Relaxed structures from a DFT study of Pd on Zr's site at the coherent twin boundary through the cations on (111) in ZrN (Fm-3m)

They can include metastable forms and reference structures, such as a clean host or a free molecule. Learned potentials proposed many of the starting structures, and made any amorphous part.

A guest at one site (N126PdZr125), relaxed in r2SCAN:
252
Lattice="9.7285 0 0 -4.8643 8.4252 0 0 0 37.2119" pbc="T T T"
Zr 0 3.796 1.214
Zr -1.578 6.529 1.214
Zr 1.578 6.529 1.214
Zr 1.6 0.925 1.309
Zr 4.864 0.936 1.272
Zr 8.129 0.925 1.309
Zr 3.242 3.747 1.272
Zr 6.487 3.747 1.272
Zr 4.864 6.579 1.309
N 0 1.959 2.492
N -3.169 7.448 2.492
N 3.169 7.448 2.492
N 3.244 1.874 2.593
N 6.485 1.874 2.593
N -1.64 4.671 2.599
N 1.64 4.671 2.599
N 4.864 4.681 2.593
N 0 7.512 2.599
Zr -1.582 2.765 3.884
Zr 1.582 2.765 3.884
Zr 4.864 2.81 3.919
Zr 0 5.618 3.89
Zr -3.262 5.674 3.884
Zr 3.262 5.674 3.884
Zr -1.679 8.415 3.884
Zr 1.68 8.415 3.884
Pd 0 0.003 4.517
N 0 3.732 5.249
N -1.634 6.561 5.249
N 1.634 6.561 5.249
N 4.864 0.939 5.252
N 1.79 1.035 5.305
N 7.939 1.035 5.305
N 3.244 3.745 5.252
N 6.484 3.745 5.252
N 4.864 6.36 5.304
Zr 0 1.879 6.566
Zr 3.255 1.881 6.642
Zr 6.473 1.881 6.642
Zr -1.62 4.683 6.552
Zr 1.62 4.683 6.552
Zr 4.864 4.668 6.642
Zr -3.238 7.487 6.565
Zr 0 7.489 6.552
Zr 3.238 7.487 6.565
N 0 0.001 7.847
N -1.607 2.805 7.84
N 1.607 2.805 7.84
N -3.239 5.633 7.841
N 0 5.618 7.837
N 3.239 5.633 7.841
N -1.633 8.416 7.84
N 1.633 8.416 7.84
N 4.864 2.81 7.866
Zr 0 3.752 9.248
Zr -1.616 6.551 9.248
Zr 1.616 6.551 9.248
Zr 1.617 0.935 9.251
Zr 4.864 0.925 9.255
Zr 8.111 0.935 9.251
Zr 3.232 3.752 9.255
Zr 6.496 3.752 9.255
Zr 4.864 6.559 9.251
N 0 5.618 10.649
N 0 0.001 10.652
N 3.241 0.004 10.652
N 6.488 0.004 10.652
N 1.623 2.807 10.652
N 4.864 2.81 10.654
N 8.106 2.807 10.652
N 3.246 5.618 10.652
N 6.482 5.618 10.652
Zr 0 1.875 11.938
Zr 3.242 1.873 11.944
Zr 6.486 1.873 11.944
Zr -1.619 4.683 11.941
Zr 1.619 4.683 11.941
Zr 4.864 4.683 11.944
Zr -3.242 7.49 11.938
Zr 0 7.488 11.941
Zr 3.242 7.49 11.938
N 1.621 0.937 13.242
N 4.864 0.936 13.24
N 8.108 0.937 13.242
N 0 3.745 13.242
N 3.242 3.747 13.24
N 6.487 3.747 13.24
N -1.622 6.555 13.242
N 1.622 6.555 13.242
N 4.864 6.555 13.242
Zr 0 0.001 14.591
Zr 3.243 0.001 14.591
Zr 6.485 0.001 14.591
Zr -1.622 2.81 14.591
Zr 1.622 2.81 14.591
Zr 4.864 2.81 14.59
Zr -3.243 5.618 14.591
Zr 0 5.618 14.59
Zr 3.243 5.618 14.591
N 0 1.874 15.914
N 3.243 1.873 15.914
N 6.486 1.873 15.914
N -1.621 4.682 15.914
N 1.621 4.682 15.914
N 4.864 4.682 15.914
N -3.242 7.49 15.914
N 0 7.49 15.914
N 3.242 7.49 15.914
Zr 1.621 0.937 17.226
Zr 4.864 0.938 17.226
Zr 8.108 0.937 17.226
Zr 0 3.746 17.226
Zr 3.243 3.746 17.226
Zr 6.485 3.746 17.226
Zr -1.622 6.554 17.226
Zr 1.622 6.554 17.226
Zr 4.864 6.555 17.226
N 0 0.001 18.553
N 3.243 0.002 18.553
N 6.486 0.002 18.553
N -1.622 2.81 18.553
N 1.622 2.81 18.553
N 4.864 2.81 18.553
N -3.243 5.618 18.553
N 0 5.618 18.551
N 3.243 5.618 18.553
Zr 0 1.874 19.879
Zr 3.243 1.874 19.879
Zr 6.485 1.874 19.879
Zr -1.62 4.683 19.879
Zr 1.62 4.683 19.879
Zr 4.864 4.682 19.879
Zr -3.242 7.49 19.879
Zr 0 7.489 19.879
Zr 3.242 7.49 19.879
N 1.621 0.937 21.191
N 4.864 0.937 21.19
N 8.108 0.937 21.191
N 0 3.745 21.193
N 3.243 3.746 21.19
N 6.486 3.746 21.19
N -1.622 6.555 21.193
N 1.622 6.555 21.193
N 4.864 6.555 21.191
Zr 0 0.001 22.515
Zr 3.243 0.003 22.513
Zr 6.485 0.003 22.513
Zr -1.623 2.81 22.513
Zr 1.623 2.81 22.513
Zr 4.864 2.81 22.515
Zr -3.244 5.617 22.513
Zr 0 5.618 22.512
Zr 3.244 5.617 22.513
N 0 1.874 23.862
N 3.242 1.873 23.863
N 6.486 1.873 23.863
N -1.621 4.682 23.863
N 1.621 4.682 23.863
N 4.864 4.683 23.863
N -3.242 7.49 23.862
N 0 7.49 23.863
N 3.242 7.49 23.862
Zr 1.622 0.938 25.168
Zr 4.864 0.938 25.167
Zr 8.107 0.938 25.168
Zr 0 3.746 25.167
Zr 3.244 3.746 25.167
Zr 6.485 3.746 25.167
Zr -1.621 6.554 25.167
Zr 1.621 6.554 25.167
Zr 4.864 6.554 25.168
N 0 0.001 26.448
N 3.242 0.001 26.45
N 6.486 0.001 26.45
N -1.621 2.81 26.45
N 1.621 2.81 26.45
N 4.864 2.81 26.452
N -3.243 5.619 26.45
N 0 5.618 26.451
N 3.243 5.619 26.45
Zr 0 1.874 27.852
Zr 3.243 1.874 27.851
Zr 6.485 1.874 27.851
Zr -1.622 4.682 27.852
Zr 1.622 4.682 27.852
Zr 4.864 4.681 27.851
Zr -3.243 7.49 27.852
Zr 0 7.491 27.852
Zr 3.243 7.49 27.852
N 0 0.001 29.25
N 3.242 0.003 29.253
N 6.487 0.003 29.253
N 1.623 2.808 29.253
N 4.864 2.81 29.255
N 8.106 2.808 29.253
N 0 5.618 29.255
N 3.245 5.618 29.253
N 6.484 5.618 29.253
Zr 1.621 0.937 30.527
Zr 4.864 0.936 30.53
Zr 8.108 0.937 30.527
Zr 0 3.747 30.522
Zr 3.242 3.747 30.53
Zr 6.487 3.747 30.53
Zr -1.621 6.554 30.522
Zr 1.621 6.554 30.522
Zr 4.864 6.555 30.527
N 0 1.877 31.837
N 3.244 1.874 31.834
N 6.485 1.874 31.834
N -1.624 4.681 31.837
N 1.624 4.681 31.837
N 4.864 4.681 31.834
N -3.24 7.489 31.837
N 0 7.493 31.837
N 3.24 7.489 31.837
Zr 0 0.001 33.198
Zr 3.24 0.007 33.192
Zr 6.489 0.007 33.192
Zr 1.625 2.804 33.192
Zr 4.864 2.81 33.19
Zr 8.104 2.804 33.192
Zr 0 5.618 33.177
Zr 3.249 5.618 33.192
Zr 6.479 5.618 33.192
N 1.622 0.938 34.514
N 4.864 0.936 34.504
N 8.107 0.938 34.514
N 0 3.742 34.5
N 3.242 3.747 34.504
N 6.487 3.747 34.504
N -1.625 6.556 34.5
N 1.625 6.556 34.5
N 4.864 6.554 34.515
Zr 0 1.874 35.816
Zr 3.246 1.876 35.823
Zr 6.482 1.876 35.823
Zr -1.618 4.684 35.812
Zr 1.618 4.684 35.812
Zr 4.864 4.678 35.823
Zr -3.242 7.49 35.816
Zr 0 7.486 35.812
Zr 3.243 7.49 35.816
N 0 5.618 37.082
N 0 0.001 37.154
N 3.232 0.006 37.153
N 6.496 0.006 37.153
N 1.62 2.798 37.153
N 4.864 2.81 37.159
N 8.109 2.798 37.153
N 3.252 5.625 37.153
N 6.476 5.625 37.153

A guest at one site (N126PdZr125), relaxed in r2SCAN:
252
Lattice="9.7285 0 0 -4.8643 8.4252 0 0 0 37.2119" pbc="T T T"
Pd 1.622 0.628 0.766
Zr 1.622 6.557 1.247
Zr 4.812 0.949 1.297
Zr 8.159 0.949 1.297
Zr 0.027 3.699 1.291
Zr 3.216 3.699 1.291
Zr 6.486 3.747 1.285
Zr -1.647 6.592 1.29
Zr 4.89 6.592 1.29
N 6.486 1.858 2.569
N -1.607 4.699 2.564
N 1.622 4.69 2.59
N 4.85 4.699 2.564
N -0.002 7.492 2.583
N 3.245 7.492 2.583
N -0.068 1.93 2.677
N 3.311 1.93 2.677
N -3.243 7.405 2.713
Zr 0.027 0.032 3.864
Zr 3.216 0.032 3.864
Zr 6.486 0.003 3.902
Zr 1.622 2.78 3.863
Zr -0.005 5.624 3.905
Zr 3.248 5.624 3.905
Zr 4.92 2.851 3.952
Zr 8.051 2.851 3.952
Zr 6.486 5.552 3.954
N 1.622 0.943 5.259
N 4.847 0.931 5.257
N 8.125 0.931 5.257
N 0.016 3.742 5.259
N 3.227 3.742 5.259
N 6.486 3.754 5.335
N -1.62 6.576 5.258
N 1.622 6.559 5.256
N 4.863 6.576 5.258
Zr 0.001 1.879 6.577
Zr 3.242 1.879 6.577
Zr 6.486 1.891 6.57
Zr -1.633 4.678 6.579
Zr 1.622 4.696 6.575
Zr 4.876 4.678 6.579
Zr -3.243 7.495 6.573
Zr 0.008 7.49 6.579
Zr 3.235 7.49 6.579
N 0.001 0.006 7.843
N 3.242 0.006 7.843
N 1.622 2.812 7.844
N 0 5.622 7.85
N 3.243 5.622 7.85
N 6.486 0.005 7.85
N -1.617 2.81 7.858
N 4.86 2.81 7.858
N -3.243 5.627 7.857
Zr 4.864 0.939 9.25
Zr 8.107 0.939 9.25
Zr 1.622 0.939 9.25
Zr 0.002 3.749 9.25
Zr 3.241 3.749 9.25
Zr 6.486 3.748 9.262
Zr -1.621 6.559 9.251
Zr 1.622 6.556 9.255
Zr 4.864 6.559 9.251
N -0.001 0.002 10.652
N 3.244 0.002 10.652
N 6.486 0.003 10.654
N -1.62 2.811 10.655
N 1.622 2.813 10.652
N 4.863 2.811 10.655
N -3.243 5.622 10.655
N 0 5.62 10.654
N 3.243 5.62 10.654
Zr 0 1.874 11.932
Zr 3.243 1.874 11.932
Zr 6.486 1.874 11.936
Zr -1.621 4.684 11.935
Zr 1.622 4.684 11.939
Zr 4.864 4.684 11.935
Zr -3.243 7.492 11.934
Zr 0 7.491 11.938
Zr 3.243 7.491 11.938
N 1.622 0.939 13.239
N 4.864 0.94 13.241
N 8.107 0.94 13.241
N -0.002 3.745 13.24
N 3.245 3.745 13.24
N 6.486 3.747 13.24
N -1.623 6.554 13.24
N 1.622 6.555 13.24
N 4.866 6.554 13.24
Zr 0 0.002 14.589
Zr 3.243 0.002 14.589
Zr 6.486 -0.001 14.59
Zr -1.621 2.81 14.591
Zr 1.622 2.81 14.59
Zr 4.864 2.81 14.591
Zr -3.243 5.618 14.591
Zr 0.001 5.62 14.591
Zr 3.242 5.62 14.591
N 0.001 1.873 15.912
N 3.242 1.873 15.912
N 6.486 1.873 15.911
N -1.621 4.682 15.911
N 1.622 4.681 15.913
N 4.864 4.682 15.911
N -3.243 7.491 15.912
N -0.001 7.49 15.913
N 3.244 7.49 15.913
Zr 1.622 0.937 17.223
Zr 4.865 0.937 17.224
Zr 8.106 0.937 17.224
Zr -0.001 3.745 17.224
Zr 3.244 3.745 17.224
Zr 6.486 3.745 17.223
Zr -1.621 6.553 17.224
Zr 1.622 6.553 17.223
Zr 4.864 6.553 17.224
N 0 0 18.55
N 3.243 0 18.55
N 1.622 2.808 18.55
N 6.486 -0.001 18.551
N -1.622 2.809 18.551
N 4.865 2.809 18.551
N -3.243 5.617 18.551
N 0.001 5.617 18.551
N 3.242 5.617 18.551
Zr 0.001 1.871 19.878
Zr 3.242 1.871 19.878
Zr 6.486 1.872 19.877
Zr -1.622 4.68 19.877
Zr 1.622 4.68 19.878
Zr 4.865 4.68 19.877
Zr -3.243 7.489 19.877
Zr -0.001 7.489 19.878
Zr 3.244 7.489 19.878
N 1.622 0.935 21.19
N 4.865 0.935 21.19
N 8.107 0.935 21.19
N 0 3.744 21.19
N 3.243 3.744 21.19
N 6.486 3.744 21.19
N -1.621 6.552 21.19
N 1.622 6.552 21.191
N 4.864 6.552 21.19
Zr -1.622 2.807 22.511
Zr 1.622 2.806 22.511
Zr 4.865 2.807 22.511
Zr -3.243 5.615 22.511
Zr 0 5.615 22.511
Zr 3.243 5.615 22.511
Zr -4.864 8.424 22.511
Zr -1.622 8.424 22.511
Zr 1.622 8.424 22.511
N 0 1.87 23.86
N 3.243 1.87 23.86
N 6.486 1.87 23.86
N -1.621 4.679 23.861
N 1.622 4.679 23.861
N 4.864 4.679 23.861
N -3.243 7.487 23.86
N 0.001 7.486 23.861
N 3.242 7.486 23.861
Zr 1.622 0.934 25.166
Zr 4.864 0.934 25.167
Zr 8.107 0.934 25.167
Zr -0.001 3.741 25.167
Zr 3.244 3.741 25.167
Zr 6.486 3.742 25.167
Zr -1.622 6.55 25.166
Zr 1.622 6.55 25.168
Zr 4.865 6.55 25.166
N 1.622 2.806 26.448
N 4.864 2.805 26.447
N 8.108 2.805 26.447
N -3.243 5.615 26.447
N 0.001 5.615 26.447
N 3.242 5.615 26.447
N -1.621 8.422 26.449
N 1.622 8.421 26.447
N 4.864 8.422 26.449
Zr 0 1.868 27.849
Zr 3.243 1.868 27.849
Zr 6.486 1.868 27.85
Zr -1.621 4.677 27.849
Zr 4.864 4.677 27.849
Zr -3.243 7.486 27.85
Zr -0.001 7.486 27.849
Zr 3.244 7.486 27.849
Zr 1.622 4.675 27.851
N 4.865 2.805 29.246
N 8.106 2.805 29.246
N 6.486 5.611 29.247
N 1.622 2.806 29.253
N 0 5.611 29.252
N 3.243 5.611 29.252
N -1.62 8.42 29.252
N 1.622 8.422 29.251
N 4.863 8.42 29.252
Zr 1.622 0.932 30.523
Zr 4.864 0.938 30.529
Zr 8.107 0.938 30.529
Zr -0.007 3.736 30.529
Zr 3.25 3.736 30.529
Zr 6.486 3.739 30.538
Zr -1.625 6.545 30.525
Zr 4.868 6.545 30.525
Zr 1.622 6.551 30.511
N 0.003 1.868 31.842
N 3.24 1.868 31.842
N 6.486 1.863 31.832
N -1.615 4.677 31.829
N 1.622 4.675 31.826
N 4.858 4.677 31.829
N -3.243 7.485 31.841
N 0 7.481 31.825
N 3.243 7.481 31.825
Zr -0.001 0 33.192
Zr 3.244 0 33.192
Zr 1.622 2.796 33.198
Zr 4.874 2.807 33.187
Zr 8.097 2.807 33.187
Zr -0.001 5.609 33.187
Zr 3.244 5.609 33.187
Zr 6.486 5.591 33.177
Zr 1.622 8.421 33.177
N 1.622 0.928 34.525
N 4.847 0.942 34.52
N 8.124 0.942 34.52
N 0.001 3.714 34.52
N 3.243 3.714 34.52
N 6.486 3.74 34.528
N -1.638 6.554 34.514
N 1.622 6.556 34.47
N 4.881 6.554 34.514
Zr 6.486 1.857 35.826
Zr -1.61 4.676 35.831
Zr 1.622 4.713 35.772
Zr 4.853 4.676 35.831
Zr -3.243 7.464 35.803
Zr 0.034 7.461 35.764
Zr 3.209 7.461 35.764
Zr 0.018 1.869 35.86
Zr 3.225 1.869 35.86
N 1.622 2.957 37.113
N -1.431 8.358 37.075
N 4.674 8.358 37.075
N 6.486 0.007 37.163
N -1.617 2.803 37.163
N 4.86 2.803 37.163
N -3.243 5.62 37.159
N -0.008 5.614 37.166
N 3.251 5.614 37.166

A guest at one site (N126PdZr125), relaxed in r2SCAN:
252
Lattice="9.7285 0 0 -4.8643 8.4252 0 0 0 37.2119" pbc="T T T"
Zr 1.622 0.937 1.264
Zr 4.865 0.941 1.274
Zr 8.108 0.941 1.274
Zr -0.003 3.743 1.274
Zr 3.248 3.743 1.274
Zr 6.486 3.745 1.266
Zr -1.624 6.552 1.274
Zr 1.623 6.554 1.252
Zr 4.869 6.551 1.274
N 0.004 1.871 2.594
N 3.241 1.871 2.594
N 6.487 1.873 2.585
N -1.621 4.681 2.585
N 1.622 4.675 2.576
N 4.865 4.681 2.585
N -3.242 7.493 2.594
N -0.005 7.493 2.576
N 3.25 7.493 2.576
Zr 0.01 0.006 3.922
Zr 3.235 0.006 3.922
Zr 1.622 2.799 3.922
Zr 4.875 2.815 3.91
Zr 8.099 2.815 3.91
Zr 0.008 5.621 3.897
Zr 3.237 5.621 3.896
Zr 6.487 5.606 3.91
Zr 1.622 8.418 3.896
N 1.623 6.554 5.194
N 1.622 0.937 5.278
N 4.853 0.95 5.257
N 8.12 0.95 5.257
N -0.005 3.728 5.257
N 3.25 3.728 5.257
N 6.486 3.745 5.264
N -1.638 6.557 5.257
N 4.883 6.557 5.257
Zr 1.622 4.724 6.52
Zr 0.038 7.468 6.52
Zr 3.207 7.468 6.52
Zr 0.029 1.857 6.617
Zr 3.216 1.856 6.617
Zr 6.487 1.873 6.565
Zr -1.621 4.681 6.565
Zr 4.865 4.681 6.565
Zr -3.242 7.522 6.617
N 6.487 0 7.847
N 1.622 2.95 7.787
N 0.001 5.617 7.847
N 3.244 5.617 7.847
N -1.498 8.355 7.787
N 4.743 8.355 7.787
N -1.596 2.795 7.861
N 4.841 2.795 7.861
N -3.242 5.645 7.861
Pd 1.623 0.937 9.247
Zr 4.858 0.897 9.247
Zr 8.115 0.897 9.247
Zr 6.487 3.745 9.247
Zr 0.039 3.758 9.247
Zr 3.206 3.759 9.247
Zr -1.59 6.58 9.247
Zr 1.622 6.553 9.247
Zr 4.835 6.579 9.247
N 6.487 0 10.647
N -1.596 2.795 10.633
N 4.841 2.795 10.633
N -3.242 5.645 10.633
N 0.001 5.617 10.647
N 3.244 5.617 10.647
N 1.622 2.95 10.707
N -1.498 8.355 10.707
N 4.743 8.355 10.707
Zr 0.029 1.857 11.877
Zr 3.216 1.856 11.877
Zr 6.487 1.873 11.929
Zr -1.621 4.681 11.929
Zr 4.865 4.681 11.929
Zr -3.242 7.522 11.877
Zr 1.622 4.724 11.974
Zr 0.038 7.468 11.974
Zr 3.207 7.468 11.974
N 1.622 0.937 13.216
N 4.853 0.95 13.237
N 8.12 0.95 13.237
N -0.005 3.728 13.237
N 3.25 3.728 13.237
N 6.486 3.745 13.23
N -1.638 6.557 13.237
N 4.883 6.557 13.237
N 1.623 6.554 13.3
Zr 0.01 0.006 14.572
Zr 3.235 0.006 14.572
Zr 1.622 2.799 14.572
Zr 4.875 2.815 14.584
Zr 8.099 2.815 14.584
Zr 0.008 5.621 14.597
Zr 3.237 5.621 14.598
Zr 6.487 5.606 14.584
Zr 1.622 8.418 14.598
N 0.004 1.871 15.9
N 3.241 1.871 15.9
N 6.487 1.873 15.909
N -1.621 4.681 15.909
N 1.622 4.675 15.918
N 4.865 4.681 15.909
N -3.242 7.493 15.9
N -0.005 7.493 15.918
N 3.25 7.493 15.917
Zr 1.622 0.937 17.23
Zr 4.865 0.941 17.22
Zr 8.108 0.941 17.22
Zr -0.003 3.743 17.22
Zr 3.248 3.743 17.22
Zr 6.486 3.745 17.228
Zr -1.624 6.552 17.22
Zr 1.623 6.554 17.242
Zr 4.869 6.551 17.22
N 3.246 -0.001 18.548
N 6.487 0.002 18.55
N 9.727 -0.001 18.548
N 1.622 2.812 18.548
N 0 5.617 18.549
N 3.245 5.617 18.55
N -1.62 2.809 18.554
N 4.864 2.809 18.554
N -3.242 5.618 18.554
Zr 0.002 1.872 19.878
Zr 3.242 1.872 19.878
Zr 6.487 1.869 19.877
Zr -1.617 4.683 19.877
Zr 1.622 4.68 19.88
Zr 4.862 4.683 19.877
Zr -3.242 7.491 19.878
Zr 0 7.49 19.88
Zr 3.245 7.491 19.88
N 1.623 0.937 21.194
N 4.864 0.938 21.192
N 8.109 0.938 21.192
N 0 3.744 21.192
N 3.245 3.744 21.192
N 6.487 3.745 21.189
N -1.622 6.554 21.192
N 1.623 6.554 21.19
N 4.867 6.554 21.192
Zr 3.246 0 22.511
Zr 6.487 0 22.513
Zr 9.728 0 22.511
Zr -1.621 2.809 22.512
Zr 1.623 2.811 22.511
Zr 4.866 2.809 22.512
Zr -3.242 5.617 22.512
Zr 0.002 5.618 22.513
Zr 3.243 5.618 22.513
N 0.002 1.872 23.863
N 3.243 1.872 23.863
N 6.487 1.872 23.863
N -1.62 4.682 23.863
N 1.622 4.679 23.865
N 4.865 4.682 23.863
N -3.242 7.491 23.863
N -0.001 7.491 23.865
N 3.246 7.491 23.865
Zr 1.623 0.937 25.173
Zr 4.866 0.937 25.172
Zr 8.107 0.937 25.172
Zr 0 3.746 25.172
Zr 3.245 3.746 25.172
Zr 6.487 3.745 25.168
Zr -1.62 6.552 25.172
Zr 1.622 6.553 25.168
Zr 4.865 6.552 25.172
N 0.001 0 26.45
N 3.244 0 26.45
N 6.487 0.001 26.452
N -1.621 2.809 26.451
N 1.622 2.81 26.45
N 4.866 2.809 26.451
N -3.242 5.617 26.451
N 0.001 5.617 26.452
N 3.244 5.617 26.452
Zr 0.001 1.873 27.853
Zr 3.244 1.873 27.853
Zr 6.487 1.873 27.853
Zr -1.62 4.681 27.853
Zr 1.622 4.682 27.853
Zr 4.865 4.681 27.853
Zr -3.242 7.489 27.853
Zr 0.001 7.489 27.853
Zr 3.243 7.489 27.853
N 0.001 0 29.255
N 3.244 0 29.255
N 6.487 0.001 29.254
N -1.621 2.809 29.254
N 1.622 2.81 29.255
N 4.866 2.809 29.254
N -3.242 5.617 29.254
N 0.001 5.617 29.254
N 3.244 5.617 29.254
Zr 1.623 0.937 30.533
Zr 4.866 0.937 30.534
Zr 8.107 0.937 30.533
Zr 0 3.746 30.534
Zr 3.245 3.746 30.534
Zr 6.487 3.745 30.538
Zr -1.62 6.552 30.534
Zr 1.622 6.553 30.537
Zr 4.865 6.552 30.533
N 0.002 1.872 31.842
N 3.243 1.872 31.842
N 6.487 1.872 31.843
N -1.62 4.682 31.843
N 1.622 4.679 31.841
N 4.865 4.682 31.843
N -3.242 7.491 31.842
N -0.001 7.491 31.841
N 3.246 7.491 31.841
Zr 3.246 0 33.195
Zr 6.487 0 33.193
Zr 9.728 0 33.195
Zr -1.621 2.809 33.193
Zr 1.623 2.811 33.195
Zr 4.866 2.809 33.193
Zr -3.242 5.617 33.193
Zr 0.002 5.618 33.193
Zr 3.243 5.618 33.193
N 1.623 0.937 34.512
N 4.864 0.938 34.514
N 8.109 0.938 34.513
N 0 3.744 34.514
N 3.245 3.744 34.514
N 6.487 3.745 34.517
N -1.622 6.554 34.514
N 1.623 6.554 34.516
N 4.867 6.554 34.513
Zr 0.002 1.872 35.828
Zr 3.242 1.872 35.828
Zr 6.487 1.869 35.829
Zr -1.617 4.683 35.828
Zr 1.622 4.68 35.826
Zr 4.862 4.683 35.829
Zr -3.242 7.491 35.828
Zr 0 7.49 35.826
Zr 3.245 7.491 35.826
N 3.246 -0.001 37.158
N 6.487 0.002 37.156
N 9.727 -0.001 37.158
N -1.62 2.809 37.152
N 1.622 2.812 37.158
N 4.864 2.809 37.152
N -3.242 5.618 37.152
N 0 5.617 37.156
N 3.245 5.617 37.156
